Zr2Al3 (space group Fdd2), (100) surface, 11.9 Å film by N12 (remark: doubtful: it includes the strain energy of another functional's geometry) → γ_surf 2.03 J m⁻²
Co₅Cr (space group #38), (010) surface, 6.1 Å film by r²SCAN (remark: doubtful) → N(E) within ~0.2 eV of E_F 0.870 states/eV per atom, spin polarization near E_F -44.26 %, largest atomic spin magnetic moment 2.421 μ_B
Ag₃Mg₃Pd₂ (space group #189), (101̄0) surface, 18.8 Å film by GGA-PBEsol → work function 4.09 eV
ThPtIn (space group P-62m), (10-10) surface, 13.0 Å film by r²SCAN → average nearest-neighbor distance 2.877 angstrom, height difference between the highest and lowest nuclei in the film 11.56 angstrom, closest atom–atom distance 2.763 angstrom
Fe₂Ir₉Rh (space group #123), v_Rh× defect, 48-atom cell, from the pure elements by MACE-MPA-0 (machine-learned potential) → energy of formation 1.95 eV
Ca₆PdSb₂ (space group #189) by LAK → formation energy per atom -0.71 eV/atom
AuBa₂F₂Te₂ (space group #115), Br_Te defect, 1 in 8 by r²SCAN → lattice parameter a 4.609 angstrom, c 8.920 angstrom, mean distance between the dopant and its 2 nearest neighbours 3.403 angstrom, relative variation of the volume per atom 1.249 %
HfN₂Ti₂ (space group #71) by LDA → N(E) within ~0.2 eV of E_F 0.394 states/eV per atom